Computed values

| Formula | Symmetry | System | Functional | Remark | Enthalpy of formation [eV per atom] |
|---|---|---|---|---|---|
| SrAg2GeSi | I4mm | - | vdW-DF2 | doubtful: it includes the strain energy of another functional's geometry | -0.2 |
| RhIn4 | P4/mmm, No. 123 | - | DFT (PBEsol) | - | -0.2 |
| HfZrTiTe6 | Cm, No. 8 | - | SevenNet-0 (machine-learned potential) | doubtful: it includes the strain energy of another functional's geometry | -0.8 |
| BaCF | C2/m | - | mBEEF | doubtful: it includes the strain energy of another functional's geometry | -2.2 |
| SrCaZn2Sn2 | P3m1, No. 156 | - | hybrid DFT (HSE06) | doubtful: it includes the strain energy of another functional's geometry | -0.5 |
| MoGe2 | P6222 | - | optB86b-vdW | - | -0.1 |
| Mg3Pd4Al2 | P-3m1 | - | DFT (r2SCAN) | - | -0.7 |
| Co6PdPtNi | Cm, No. 8 | - | vdW-DF2 | doubtful: it includes the strain energy of another functional's geometry | 0.1 |
| Ti2IrRh | Cmcm | - | hybrid DFT (HSE06) | doubtful: it includes the strain energy of another functional's geometry | -1.0 |
| Ti2RhSi2 | C2/m, No. 12 | - | hybrid DFT (HSE06) | doubtful: it includes the strain energy of another functional's geometry | -1.0 |
| HfZr2NbS8 | C2/m, No. 12 | atomically thin sheet, 1L nanosheet | DFT (r2SCAN) | doubtful: it includes the strain energy of another functional's geometry | -1.6 |
| Ba4SrPbCa2Se6S2 | P1, No. 1 | - | hybrid DFT (HSE06) | - | -2.0 |